Computed values

When Sc- and Cl-doped o-ZrO2 (Pca2₁), Sc on 3.12% of cation sites and Cl on 1.56% of anion sites (stress-free, one quasi-random Zr31ScO63Cl cell) is calculated with HSE06 (remark: not checked against measurements), the unit-cell edge length a is 5.283 Å, the cell length b is 5.070 Å and the unit-cell edge c is 5.095 Å.

We ran r2SCAN on hydrogen interstitial migration in alpha-titanium (space group #194) (path: the lowest for long-range travel) (remark: a rival form or path lies close; the same calculation in PBEsol missed its lab check) and found that its activation volume for migration (positive when the barrier increases with pressure) is 2.1 Å³, its slope of migration energy vs. tensile biaxial strain in the (001) plane is -10 meV/%, its min. dE_m/dε over orientations (uniaxial stress ∥ [100], tensile ε > 0) is -11 meV/% and its largest (most positive) strain coefficient of the migration energy among orientations, under uniaxial tension along [100] is 12 meV/%.

When LuPdGa (space group Pnma) (r2SCAN structure, axes b < a < c) is calculated with r2SCAN + Boltzmann transport with a constant mean free path (remark: this method missed its lab check; a component's sign depends on the scattering that is assumed; may not be converged; the bands' parts of the mean Hall coefficient nearly cancel, so unequal scattering could change even its sign; so anisotropic that a polycrystal's value can lie far from the mean), the ordinary low-field Hall coefficient R_H for B ∥ a at 295 K (negative for electrons) is 0.788 ×10⁻¹⁰ m³/C, the 295 K ordinary Hall coeff. (low field, B along b, − for electrons, + for holes) is -0.102 ×10⁻¹⁰ m³/C, the normal Hall coefficient at 295 K in a weak magnetic field parallel to c (negative for n-type conduction) is -0.352 ×10⁻¹⁰ m³/C and the orientation-averaged normal Hall coefficient at 295 K (low field, negative for n-type conduction) is 0.111 ×10⁻¹⁰ m³/C.

When vacancy-assisted copper migration in hexagonal zirconium diboride (ZrB2) (space group #191) (on Zr's site, paired with a vacancy of Zr) is calculated with r2SCAN (remark: this method missed its lab check; may not be converged with the cell's size; an upper bound), the activation energy for diffusion with a frozen-in vacancy concentration is 4.25 eV.

When Li on Zr's site in monoclinic ZrO2 (space group P21/c) (net spin 0 μB at charge -1 and 1 μB at charge -2) is calculated with HSE06 (remark: one charge is never the lowest (negative U); one vibration describes it poorly; the host also self-traps holes; from an extrapolated curve; such barriers missed their lab check, and real ones can be far lower), the height of the crossing point above the initial-state minimum in the configuration coordinate diagram, hole capture at q = -2 is 0.52 eV and the hole capture barrier from Marcus theory (initial charge state -2) is 0.14 eV.

We ran ωB97M-V//r2SCAN+rVV10 on HexSH adsorbed on bare monoclinic WO3(001) (coverage 0.92 per nm², intact) (remark: not checked against measurements) and found that its adsorption energy E_ads (negative = exothermic) is -1.40 eV.

We ran r2SCAN on Ti_i in sinoite (disilicon dinitride oxide) and found that its nearest-neighbour Ti–O distance, charge state +3 is 2.07 Å, its nearest-neighbour Ti–O distance, charge state +2 is 2.18 Å, its nearest-neighbour Ti–O distance, charge state +1 is 2.23 Å, its nearest-neighbour Ti–N distance, charge state -1 is 2.28 Å and its nearest-neighbour Ti–O distance, charge state -3 is 1.94 Å.

When the reaction Ru(tmm)(CO)3 → Ru(tmm)(CO)2* + CO* (Ru(tmm)(CO)3 = tricarbonyl(trimethylenemethane)ruthenium) at a full inhibitor layer of 1-hexyne (bound by BuCCH → C6H9* + ½ H2; 6.1 per nm²) on clean (111) surface of copper (1.48 nm² cell) is calculated with r2SCAN+rVV10 (remark: not checked against measurements; a surface atom is drawn up, over an unknown barrier; from a constrained structure, not a true saddle; its electronic state is in doubt), the E_TS − E(separated reactants) is 3.27 eV, the E_a from the adsorbed state is 3.58 eV and the change in transition-state energy on inhibition, inhibited minus uninhibited, most favourable site on each surface is 4.02 eV.

When an In atom (bonded to 5 O; 2.07 Å from the defect) at an O vacancy (charge +2; the missing O was bonded to 2 In and 1 Ga; nearest metals In at 2.1 Å, In at 2.4 Å, Ga at 2.6 Å, Ga at 3.6 Å and In at 3.7 Å) in amorphous In-Ga oxide (In:Ga = 1:1) is calculated with LAK on r2SCAN geometries (remark: such values missed their lab check, which had only other elements; a learned potential made the glass; includes a lasting rearrangement of the glass), the C_Q(¹¹⁵In) is -266 MHz.

When the reaction HCl(g) → Cl(surface) + 1/2 H2(g) on clean Ru(0001) surface after uptake of 4.0 Cl atoms/nm² (0.76 nm² cell) is calculated with rev-vdW-DF2//r2SCAN+rVV10 (remark: r2SCAN+rVV10 missed its lab check), the average ΔE of reaction over the coverage range from zero to the present coverage is -1.69 eV.

When the band of the antisymmetric Si-C stretch of CH3 bonded to Si (mixed with the rock of CH3 bonded to Si; 2 modes per cell) at the reacting site after the step O-H* + SiMe3(NMe2) → O-SiMe3* + HNMe2 on hydroxylated α-Al2O3(0001), with 15.3 bridging OH per nm² (1.4 nm² cell) is calculated with PBEsol (remark: not checked against measurements; the product may have lower forms; rough, from few k-points), the in-plane infrared intensity I_x + I_y per cell is 5.6 km/mol.

We ran LAK with a full core hole on r2SCAN geometries on an O atom (neighbours Zn at 1.94 Å (which has 5 O), In at 2.04 Å (6 O), In at 2.05 Å (5 O); 3.16 Å from the defect) at an O vacancy (charge 0; the missing O was bonded to 3 In and 1 Zn; nearest metals In at 1.9 Å, In at 2.0 Å, In at 2.4 Å, Zn at 2.7 Å and Ga at 3.6 Å) in amorphous In-Ga-Zn-O (In:Ga:Zn = 4:1:1) (1 eV broadening, energy scale calibrated to ZnO's measured peak) (remark: not checked against measurements; a learned potential made the glass; it may ionize in a larger cell) and found that its O K-edge absorption cross section at the 1st of 4 peaks is 0.78 Mb, its absolute height of the 2nd of 4 peaks in the oxygen K-edge absorption spectrum is 0.72 Mb, its O K-edge NEXAFS cross section at the 3rd of 4 maxima is 0.61 Mb and its O K-edge XAS intensity at the top of peak 4 of 4 (as a cross section) is 0.58 Mb.

We ran r2SCAN ΔSCF on the (O_i–Sn_Ga) defect complex in monoclinic IGZO (InGaZnO4) (space group #10) (Ga and Zn ordered in rows, charge -1, atom: O with 2 Zn at 1.87 to 1.88 Å, 1 Sn at 1.93 Å and 1 O at 2.44 Å, part of the defect) (remark: such values missed their lab check) and found that its O 1s BE shift referenced to the mean over O sites in the pristine host is -2.14 eV, its initial-state term of ΔE_B(O 1s) (reference: mean over O sites in the perfect lattice) is -2.30 eV and its final-state contribution to the O 1s core-level shift relative to the average over O sites in the perfect crystal is 0.16 eV.

When the unimolecular decomposition of the isolated, weakly bound GaH3(AsH3)⁻ complex to GaH3⁻ and AsH3 is calculated with ωB97M-V//ωB97X-D3(BJ) (remark: not checked against measurements), the ΔE of dissociation at 0 K is 0.59 eV.

We ran ωB97M-V//ωB97X-D3(BJ) on the gas-phase dissociative ionization e⁻ + GaH3(AsH3) → GaH2(AsH3)⁺ + H + 2 e⁻ (remark: not checked against measurements) and found that its thermochemical reaction threshold ΔE(0 K) is 9.37 eV.

When Sb_As in cubic gallium arsenide is calculated with r2SCAN, the Q_Bader(Sb), q = 0 is -0.42 e.

We ran LAK on r2SCAN geometries on an O atom (bonded to 2 In and 1 Ga; 3.72 Å from the defect) at interstitial H (charge -1; as a hydroxyl; nearest metals In at 2.6 Å, In at 2.6 Å, In at 2.7 Å, Ga at 2.8 Å and In at 2.8 Å) in amorphous In-Ga-Zn oxide (In:Ga:Zn = 2:2:1) (remark: such values missed their lab check; a learned potential made the glass; it may ionize in a larger cell; metals trap two of the electrons, and in HSE06 such forms are almost never as stable as charge +1) and found that its ¹⁷O quadrupolar coupling constant C_Q is 4.03 MHz.

We ran optB88-vdW//rev-vdW-DF2 on Mo(CH2CHCH2)* → Mo(CH2CCH2)* + H* on Mo(111) (remark: this method puts whole depositions too far uphill) and found that its ΔE_r (each adsorbed species calculated separately) is 0.02 eV.

We ran PBE0-D3(BJ)//ωB97X-D3(BJ) on gaseous MnH(CO)3⁺ (sextet, cation of: tricarbonylhydridomanganese) (remark: a ground state's spin is unsure) and found that its ΔE_el(sextet → quartet) is -0.04 eV.

When a two-atom system of uncharged Ne and Lu in free space (lowest electronic state found, the interaction energy over the bare nuclei's repulsion) is calculated with scalar-relativistic r2SCAN (remark: not checked against measurements), the screening function at r = 0.6 Å is 0.0330, the screening function at r = 0.7 Å is 0.0217, the screening function at r = 0.8 Å is 0.0146, the screening function at r = 0.9 Å is 0.0102, the screening function at r = 1 Å is 0.00731 and the screening function at r = 1.1 Å is 0.00526.

We ran LAK on r2SCAN geometries on an O atom (bonded to 1 In and 3 Zn; 3.68 Å from the defect) at interstitial H (charge -1; as a hydroxyl; nearest metals In at 2.5 Å, In at 2.6 Å, Zn at 2.6 Å, Zn at 2.8 Å and In at 2.9 Å) in amorphous In-Ga-Zn-O (In:Ga:Zn = 1:1:2) (remark: such values missed their lab check; a learned potential made the glass; metals trap two of the electrons, and in HSE06 such forms are almost never as stable as charge +1) and found that its ¹⁷O quadrupolar coupling constant C_Q is 4.34 MHz.

When the reaction Si-H* + ZnEt2 → Si-ZnEt* + C2H6 (ligand exchange on a hydrogen-ended surface) on Si0.5Ge0.5 (100) (2x1, H termination, 1 H/dimer atom) (1.22 nm² cell) is calculated with ωB97M-V//r2SCAN+rVV10 (remark: not checked against measurements; one random arrangement of the alloy), the activation barrier from the adsorbed state is 1.67 eV, the saddle-point energy relative to the separated reactants is 1.08 eV, the E_b,rev referenced to the adsorbed products is 2.44 eV and the ΔE‡_overall, largest rise from any state to a subsequent one, desorption step included is 1.67 eV.

When the rough (110) surface of CsCl-type RuSi with 0.5 ML of self-adatoms on random lattice sites (mean of 2 samples, 96 Å² surface cell) is calculated with r2SCAN (remark: not checked against measurements; a wider cell would probably scatter more), the k∥-conserving fraction of electron reflection is 0.74 and the share of reflected electrons that change band is 0.27.

When the gas-phase ion-pair dissociation e⁻ + CI3 → CI2⁺ + I⁻ + e⁻ is calculated with B2GP-PLYP-D3(BJ)//ωB97X-D3(BJ) (remark: not checked against measurements), the thermochemical reaction threshold ΔE(0 K) is 7.08 eV.